Relaxed structures from a DFT study of the reaction O-Zr(C5H5)(NMe2)2* + H2O → O-Zr(C5H5)(NMe2)(OH)* + HNMe2 (co-reactant's ligand exchange; following O-H* + ZrCp(NMe2)3 → O-Zr(C5H5)(NMe2)2* + HNMe2; the grafted Zr is bonded to two O of the surface) on hydroxylated monoclinic HfO2(-111), with 2.3 terminal OH and 2.3 bridging OH per nm²

They can include metastable forms and reference structures, such as a clean host or a free molecule. Learned potentials proposed many of the starting structures, and made any amorphous part.

A slab (C7H23Hf36NO79Zr), relaxed in r2SCAN+rVV10 with the first 45 atoms held:
147
Lattice="11.8704 0 0 -4.9449 11.0328 0 0 0 27.5" pbc="T T F"
H 5.751 0.775 6.004
H 0.148 4.439 6
H 6.411 8.122 6.001
O 6.536 0.742 6.556
O 0.933 4.409 6.553
O 7.196 8.091 6.554
H 7.313 2.317 6.789
H 1.708 5.995 6.787
H -3.897 9.674 6.787
O 7.827 3.063 7.194
O 2.221 6.74 7.193
O -3.384 10.418 7.194
O 10.59 0.437 7.717
O 4.985 4.115 7.717
O -0.62 7.793 7.717
O 4.18 0.523 7.891
O -1.425 4.201 7.891
O 4.84 7.878 7.891
O 1.743 1.992 8.309
Hf 9.5 2.307 8.263
O 8.008 5.67 8.308
Hf 3.895 5.984 8.263
O 2.403 9.348 8.307
Hf -1.71 9.662 8.263
Hf 6.26 0.164 8.485
O 8.253 0.694 8.528
Hf 3.756 2.563 8.468
Hf 0.655 3.841 8.484
O 2.648 4.372 8.528
Hf -1.849 6.241 8.467
Hf 6.92 7.519 8.484
O -2.957 8.05 8.527
Hf 4.416 9.918 8.467
Hf 0.508 0.409 8.787
Hf 6.774 4.087 8.787
Hf 1.168 7.764 8.787
O 5.817 2.116 9.188
O 0.213 5.793 9.187
O 6.478 9.47 9.187
O -0.556 2.245 9.378
O 5.71 5.923 9.378
O 0.104 9.6 9.378
O 8.502 3.201 9.728
O 2.897 6.879 9.728
O -2.708 10.556 9.728
O 3.698 2.766 10.432
O -1.913 6.447 10.433
O 4.362 10.12 10.433
O 6.607 0.147 10.79
O 1.01 3.817 10.788
O 7.284 7.505 10.798
O 0.21 0.293 10.941
O 6.474 3.981 10.939
O 0.864 7.665 10.946
Hf 5.491 1.974 11.289
Hf -0.12 5.661 11.304
Hf 6.157 9.329 11.294
Hf -0.268 2.272 11.533
Hf 6 5.962 11.544
O 4.221 0.413 11.618
O -1.381 4.08 11.607
O 4.886 7.772 11.606
Hf 0.387 9.641 11.603
O 9.624 1.677 11.665
Hf 8.511 3.489 11.746
O 4.024 5.365 11.677
Hf 2.9 7.182 11.745
O -1.584 9.03 11.698
Hf -2.686 10.839 11.753
Hf 8.358 0.121 11.976
Hf 2.756 3.808 11.975
Hf -2.826 7.452 12.01
O 1.785 1.78 12.354
O 8.041 5.467 12.367
O 2.425 9.164 12.354
O 7.225 1.946 12.503
O 1.635 5.639 12.485
O -3.968 9.303 12.527
O 4.556 3.007 12.837
O -1.069 6.637 12.848
O 5.212 10.358 12.842
O -0.273 2.516 13.563
O 6.004 6.239 13.574
O 0.355 9.914 13.639
O 8.805 3.487 13.893
O 3.218 7.215 13.906
O -2.385 10.871 13.981
O 2.406 3.683 14.064
O -3.142 7.334 14.139
O 3.099 11.032 14.079
Hf 1.481 1.685 14.475
Hf 7.74 5.343 14.498
Hf 2.105 9.049 14.489
O 6.259 8.751 14.74
O 5.61 1.415 14.84
Hf 7.599 1.924 14.81
Hf 4.506 3.254 14.785
O -0.003 5.04 14.763
Hf 2.01 5.625 14.792
Hf -3.645 9.295 14.779
Hf 5.146 10.565 14.801
Hf -1.088 6.822 14.883
O 0.903 7.447 14.896
O 0.239 0.102 15.007
Hf -1.269 3.439 15.014
O 6.526 3.782 15
Hf 4.995 7.153 15.029
Hf -0.619 10.912 15.223
O 4.081 5.242 15.344
O 9.685 1.563 15.42
O 3.261 1.756 15.506
O -1.525 8.918 15.515
O 9.498 5.227 15.57
O 3.931 9.024 15.563
O 0.436 2.712 16.109
O 6.686 6.394 16.111
O 1.162 10.048 16.102
H 0.961 3.437 16.501
H 7.194 7.138 16.497
H 1.697 10.768 16.515
O 7.396 1.359 16.76
O 1.811 5.352 16.776
O -3.776 8.797 16.751
O -0.932 6.961 17.076
H 8.235 1.319 17.227
H 1.046 5.788 17.168
H 1.631 0.437 17.339
H -1.234 6.162 17.516
N -1.292 10.801 17.545
Zr -2.039 8.704 17.616
H 2.784 1.701 17.76
C 2.529 0.652 17.923
H 5.322 1.036 17.98
C 4.809 0.153 18.38
H 0.598 10.382 18.434
H 2.279 0.527 18.983
H 7.375 7.222 19.09
H 4.484 0.397 19.396
H -2.154 5.978 19.408
C 8.29 7.677 19.439
C -2.336 7.03 19.577
H -4.168 9.794 19.749
C -3.404 9.033 19.78
C -1.382 7.985 20.007
C -2.05 9.22 20.143
H -0.335 7.798 20.2
H -1.606 10.141 20.484

A slab (C7H23Hf36NO79Zr), relaxed in r2SCAN+rVV10 with the first 45 atoms held:
147
Lattice="11.8704 0 0 -4.9449 11.0328 0 0 0 27.5" pbc="T T F"
H 5.751 0.775 6.004
H 0.148 4.439 6
H 6.411 8.122 6.001
O 6.536 0.742 6.556
O 0.933 4.409 6.553
O 7.196 8.091 6.554
H 7.313 2.317 6.789
H 1.708 5.995 6.787
H -3.897 9.674 6.787
O 7.827 3.063 7.194
O 2.221 6.74 7.193
O -3.384 10.418 7.194
O 10.59 0.437 7.717
O 4.985 4.115 7.717
O -0.62 7.793 7.717
O 4.18 0.523 7.891
O -1.425 4.201 7.891
O 4.84 7.878 7.891
O 1.743 1.992 8.309
Hf 9.5 2.307 8.263
O 8.008 5.67 8.308
Hf 3.895 5.984 8.263
O 2.403 9.348 8.307
Hf -1.71 9.662 8.263
Hf 6.26 0.164 8.485
O 8.253 0.694 8.528
Hf 3.756 2.563 8.468
Hf 0.655 3.841 8.484
O 2.648 4.372 8.528
Hf -1.849 6.241 8.467
Hf 6.92 7.519 8.484
O -2.957 8.05 8.527
Hf 4.416 9.918 8.467
Hf 0.508 0.409 8.787
Hf 6.774 4.087 8.787
Hf 1.168 7.764 8.787
O 5.817 2.116 9.188
O 0.213 5.793 9.187
O 6.478 9.47 9.187
O -0.556 2.245 9.378
O 5.71 5.923 9.378
O 0.104 9.6 9.378
O 8.502 3.201 9.728
O 2.897 6.879 9.728
O -2.708 10.556 9.728
O 3.693 2.752 10.43
O -1.908 6.45 10.441
O 4.363 10.118 10.432
O 6.606 0.145 10.787
O 1.004 3.824 10.79
O 7.285 7.506 10.804
O 0.208 0.293 10.939
O 6.472 3.98 10.936
O 0.864 7.66 10.946
Hf 5.492 1.974 11.289
Hf -0.131 5.668 11.322
Hf 6.158 9.329 11.293
Hf -0.268 2.274 11.537
Hf 6.001 5.961 11.537
O 4.225 0.413 11.634
O -1.385 4.082 11.611
O 4.885 7.772 11.609
Hf 0.388 9.634 11.59
O 9.624 1.678 11.666
Hf 8.511 3.488 11.747
O 4.017 5.365 11.662
Hf 2.902 7.18 11.743
O -1.585 9.032 11.691
Hf -2.688 10.845 11.751
Hf 8.358 0.119 11.973
Hf 2.754 3.805 11.961
Hf -2.814 7.451 12.025
O 1.772 1.782 12.356
O 8.037 5.466 12.363
O 2.43 9.161 12.35
O 7.226 1.945 12.498
O 1.629 5.637 12.503
O -3.963 9.309 12.525
O 4.557 3.02 12.826
O 5.211 10.365 12.837
O -1.063 6.641 12.893
O -0.279 2.536 13.57
O 5.98 6.213 13.567
O 0.351 9.864 13.627
O 8.795 3.483 13.899
O 3.205 7.203 13.9
O 2.416 3.681 14.039
O -2.385 10.882 13.975
O -3.165 7.333 14.136
O 3.092 11.027 14.074
Hf 1.47 1.692 14.496
Hf 7.728 5.344 14.488
Hf 2.107 9.038 14.489
O 6.246 8.751 14.705
O 5.587 1.423 14.768
Hf 7.587 1.927 14.8
Hf 4.495 3.262 14.777
O -0.005 5.045 14.817
Hf 1.981 5.604 14.772
Hf -3.655 9.293 14.758
Hf 5.138 10.567 14.796
O 0.23 0.098 14.994
Hf -1.272 3.436 15.037
O 6.511 3.782 15.003
Hf -1.114 6.831 14.974
Hf 4.992 7.157 15.014
O 0.919 7.431 14.992
Hf -0.607 10.915 15.154
O 9.661 1.559 15.427
O 4.06 5.266 15.397
O 3.25 1.788 15.546
O 9.481 5.246 15.545
O -1.536 8.898 15.512
O 3.928 9.016 15.565
O 0.42 2.685 16.104
O 6.669 6.395 16.1
O 1.179 10.084 16.066
H 0.953 3.441 16.473
H 7.186 7.139 16.479
H 1.672 10.821 16.508
O 1.778 4.935 16.71
O -3.82 8.736 16.707
O 7.322 1.382 16.751
H 2.623 4.859 17.161
O -1.289 10.767 17.193
H 8.138 1.345 17.256
N -0.983 6.977 17.38
H 1.146 6.976 17.474
H 0.44 8.574 17.471
H 3.425 0.563 17.618
Zr -2.121 8.859 17.631
H -0.551 4.943 17.777
C 0.297 7.55 17.848
H -2.267 5.395 17.921
C -1.247 5.729 18.101
H 0.356 7.556 18.941
H 6.957 9.191 19.13
H -1.101 5.855 19.181
H 1.701 0.22 19.42
C -3.897 9.133 19.485
C -3.005 10.215 19.608
H 8.273 6.947 19.761
C -3.196 7.949 19.788
C -1.748 9.704 20.029
C -1.873 8.308 20.148
H -0.853 10.281 20.211
H -1.099 7.631 20.47

A slab (C7H23Hf36NO79Zr), relaxed in r2SCAN+rVV10 with the first 45 atoms held:
147
Lattice="11.8704 0 0 -4.9449 11.0328 0 0 0 27.5" pbc="T T F"
H 5.751 0.775 6.004
H 0.148 4.439 6
H 6.411 8.122 6.001
O 6.536 0.742 6.556
O 0.933 4.409 6.553
O 7.196 8.091 6.554
H 7.313 2.317 6.789
H 1.708 5.995 6.787
H -3.897 9.674 6.787
O 7.827 3.063 7.194
O 2.221 6.74 7.193
O -3.384 10.418 7.194
O 10.59 0.437 7.717
O 4.985 4.115 7.717
O -0.62 7.793 7.717
O 4.18 0.523 7.891
O -1.425 4.201 7.891
O 4.84 7.878 7.891
O 1.743 1.992 8.309
Hf 9.5 2.307 8.263
O 8.008 5.67 8.308
Hf 3.895 5.984 8.263
O 2.403 9.348 8.307
Hf -1.71 9.662 8.263
Hf 6.26 0.164 8.485
O 8.253 0.694 8.528
Hf 3.756 2.563 8.468
Hf 0.655 3.841 8.484
O 2.648 4.372 8.528
Hf -1.849 6.241 8.467
Hf 6.92 7.519 8.484
O -2.957 8.05 8.527
Hf 4.416 9.918 8.467
Hf 0.508 0.409 8.787
Hf 6.774 4.087 8.787
Hf 1.168 7.764 8.787
O 5.817 2.116 9.188
O 0.213 5.793 9.187
O 6.478 9.47 9.187
O -0.556 2.245 9.378
O 5.71 5.923 9.378
O 0.104 9.6 9.378
O 8.502 3.201 9.728
O 2.897 6.879 9.728
O -2.708 10.556 9.728
O 3.693 2.752 10.43
O -1.909 6.45 10.441
O 4.363 10.118 10.432
O 6.606 0.145 10.787
O 1.004 3.824 10.79
O 7.286 7.506 10.804
O 0.208 0.293 10.938
O 6.472 3.98 10.935
O 0.864 7.66 10.946
Hf 5.492 1.974 11.289
Hf -0.131 5.668 11.322
Hf 6.159 9.329 11.294
Hf -0.268 2.274 11.538
Hf 6.001 5.961 11.537
O 4.226 0.413 11.634
O -1.384 4.083 11.611
O 4.885 7.773 11.609
Hf 0.388 9.634 11.59
O 9.624 1.678 11.666
Hf 8.511 3.488 11.747
O 4.017 5.365 11.662
Hf 2.902 7.18 11.743
O -1.585 9.032 11.691
Hf -2.688 10.845 11.752
Hf 8.359 0.119 11.973
Hf 2.755 3.805 11.961
Hf -2.814 7.451 12.025
O 2.43 9.161 12.35
O 1.772 1.781 12.356
O 8.037 5.466 12.363
O 7.226 1.945 12.498
O 1.629 5.637 12.503
O -3.963 9.309 12.524
O 4.557 3.02 12.826
O 5.211 10.365 12.837
O -1.063 6.641 12.893
O -0.279 2.536 13.57
O 5.98 6.213 13.566
O 0.351 9.863 13.627
O 8.796 3.484 13.899
O 3.206 7.203 13.9
O 2.417 3.682 14.039
O -2.385 10.882 13.974
O -3.165 7.333 14.136
O 3.093 11.027 14.073
Hf 1.47 1.692 14.496
Hf 7.728 5.344 14.488
Hf 2.107 9.038 14.49
O 6.246 8.75 14.705
O 5.588 1.423 14.767
Hf 7.588 1.926 14.799
Hf 4.495 3.262 14.776
O -0.005 5.045 14.817
Hf 1.982 5.603 14.772
Hf -3.654 9.293 14.759
Hf 5.138 10.567 14.796
O 0.23 0.098 14.993
Hf -1.271 3.437 15.037
O 6.511 3.782 15.003
Hf -1.113 6.832 14.974
Hf 4.992 7.157 15.014
O 0.92 7.431 14.992
Hf -0.607 10.915 15.153
O 9.661 1.559 15.426
O 4.06 5.266 15.397
O 3.251 1.788 15.545
O 9.482 5.247 15.544
O -1.536 8.898 15.512
O 3.929 9.016 15.565
O 0.42 2.686 16.104
O 6.67 6.394 16.099
O 1.18 10.085 16.065
H 0.953 3.441 16.473
H 7.187 7.138 16.48
H 1.672 10.821 16.507
O 7.323 1.38 16.75
O 1.779 4.935 16.71
O -3.821 8.736 16.708
H 2.624 4.859 17.161
O -1.293 10.767 17.191
H 8.139 1.343 17.255
N -0.983 6.977 17.382
H 1.147 6.987 17.467
H 0.434 8.58 17.487
H 3.428 0.563 17.62
Zr -2.121 8.858 17.633
H -0.553 4.94 17.767
H -2.267 5.394 17.922
C 0.296 7.55 17.851
C -1.246 5.725 18.098
H 0.36 7.543 18.945
H 6.97 9.259 19.139
H -1.094 5.845 19.177
H 1.768 0.24 19.439
C -3.885 9.17 19.491
C -2.964 10.228 19.619
H 8.227 6.975 19.757
C -3.215 7.966 19.788
C -1.721 9.682 20.035
C -1.883 8.289 20.147
H -0.811 10.234 20.219
H -1.126 7.59 20.463
